- (101)-oriented Ru2Ta surface (Pnma): r²SCAN vacuum work function 4.38 eV
- (001)-oriented Er3TlTe2 surface (Immm): r2SCAN+rVV10 vacuum work function 3.17 eV